We ran r2SCAN+rVV10 on the reaction BuSH → SH* + C4H9* (BuSH = butanethiol) on Co(0001)-(1×1)-H with H in fcc sites (surface cell area 0.84 nm²) and found that its transition-state Bader charge of the reacting Co atom is 0.48 e, its transition-state Bader charge of the reacting C atom is -0.11 e and its transition-state Bader charge of the reacting S atom is -0.19 e.